HSE predicts that F on O's site next to interstitial F in monoclinic HfO2 (P21/c) (charge -1, spin 1/2, on the O site with 3 Hf at a mean 2.08 Å, about C1 symmetry, nucleus: F with 3 Hf at 2.19 to 2.65 Å, 1 F at 2.23 Å and 3 O at 2.35 to 2.47 Å, part of the defect, 2.65 Å from the atom with the most spin) (remark: in a test radical the isotropic part was over 25% off the all-electron value) has an isotropic ¹⁹F hyperfine coupling a of 26.7 MHz and an axial ¹⁹F hyperfine coupling b (A∥ = a + 2b) of 2.71 MHz.
HSE gives a Mg–F defect pair (Mg_Si–F_i) in alpha-quartz SiO2 (charge -2, spin 1/2, about C1 symmetry, nucleus: F with 1 Si at 1.77 Å and 1 Mg at 2.09 Å, part of the defect, 2.09 Å from the atom with the most spin) (remark: in a test radical the isotropic part was over 25% off the all-electron value) an isotropic ¹⁹F hyperfine coupling a of 207 MHz and an axial ¹⁹F hyperfine coupling b (A∥ = a + 2b) of 222 MHz.
DD-PBE0 on HSE06 geometries gives a F–F defect pair (F_i–F_i) in 4H-SiC (4H polytype, charge -1, spin 1/2, about Cs symmetry, nucleus: F with 1 Si at 1.70 Å, part of the defect, 2.21 Å from the atom with the most spin, mean of 2 alike) (remark: this charge is never the stable one) an isotropic ¹⁹F hyperfine coupling a of 308 MHz, an axial ¹⁹F hyperfine coupling b (A∥ = a + 2b) of 73.2 MHz and a net spin on the atom (in its Voronoi cell) of 0.045 electrons.